Calculated properties

| compound | case | theory | remark | shortest bond length Al-Ru [Å] | longest bond length Al-Ru [Å] | shortest bond length Al-Al [Å] | longest bond length Al-Al [Å] | bond length Al-Si (to the adsorbate) [Å] |
|---|---|---|---|---|---|---|---|---|
| clean RuAl(110) slab | surface Al atom (bonded to 6 Ru and 4 Al, and to Si of the adsorbate; 0.1 Å below the adsorbate-free surface's top heavy atom) beside reacted SiMeCl3 (split into CH3Si (on Al and Ru) and 3 × Cl (on Al and Ru)), coverage 1.00 per nm² | r²SCAN+rVV10 | other products may be lower | 2.53 | 2.60 | 2.90 | 2.98 | 2.65 |